Simulation summary

Compound; Space group; System; Theory; Remark; Result
cubic SrTiO3; Pm-3m; vanadium (V, which isn't a vacancy) on Sr's site, with the pure elements as reservoirs; rev-vdW-DF2 with HSE06 band edges; not checked against measurements; "energy of defect formation with the Fermi level at the gap centre 2.00 eV; equilibrium charge state for a mid-gap Fermi level 3 e"
triclinic Ge4SeS3; P-1; Cd replacing Ge, ordered alloy, Wyckoff position 2i, CN = 3 (S), d_avg = 2.44 Å, Δμ = 0 relative to the pure elements; rev-vdW-DF2 with HSE06 band edges; not checked against measurements; "energy of defect formation with the Fermi level at the gap centre 0.07 eV; equilibrium charge state for a mid-gap Fermi level 0.00 e"
B1 lead monosulfide; -; Hf replacing Pb, μi = μi(pure element) for every species; rev-vdW-DF2 with HSE06 band edges; not checked against measurements; "energy of defect formation with the Fermi level at the gap centre -2.66 eV; equilibrium charge state for a mid-gap Fermi level 2 e"
cubic Zn4SeS3; P-43m; K replacing Zn, ordered alloy, chemical potentials referenced to the elemental phases; rev-vdW-DF2 with HSE06 band edges; "not converged with the cell's size; not checked against measurements"; "energy of defect formation with the Fermi level at the gap centre 1.39 eV; equilibrium charge state for a mid-gap Fermi level -1 e"
tetragonal InAlP2; P-4m2; Pd at an interstitial site, μi = μi(pure element) for every species; HSE06 hybrid DFT; "a lower state may be missing; a hybrid suits this metal reservoir poorly; not checked against measurements"; "energy of defect formation with the Fermi level at the gap centre 0.33 eV; equilibrium charge state for a mid-gap Fermi level 0.00 e; defect formation energy ΔHD,q (q = +1, EF = EV) 0.22 eV; defect formation energy ΔHD,q (q = 0, EF = EV) 0.33 eV"
cubic gallium(III) antimonide; -; Ag replacing Ga, μi = μi(pure element) for every species; rev-vdW-DF2 with HSE06 band edges; "an unsure finite-size correction; not checked against measurements"; "energy of defect formation with the Fermi level at the gap centre 1.35 eV; equilibrium charge state for a mid-gap Fermi level -2 e"
trigonal yttrium oxide fluoride; -; Pd replacing Y, μi = μi(pure element) for every species; HSE06 hybrid DFT; "a hybrid suits this metal reservoir poorly; not checked against measurements"; "energy of defect formation with the Fermi level at the gap centre 9.13 eV; equilibrium charge state for a mid-gap Fermi level -1 e; defect formation energy ΔHD,q (q = +1, EF = EV) 9.53 eV; defect formation energy ΔHD,q (q = 0, EF = EV) 10.88 eV; defect formation energy ΔHD,q (q = -1, EF = EV) 12.45 eV; defect formation energy ΔHD,q (q = -2, EF = EV) 16.50 eV"
MgZnSe2; P-4m2; interstitial Si, an ordered alloy, with the pure elements as reservoirs; rev-vdW-DF2 with HSE06 band edges; "a lower state may be missing; not checked against measurements"; "energy of defect formation with the Fermi level at the gap centre 3.10 eV; equilibrium charge state for a mid-gap Fermi level 2 e"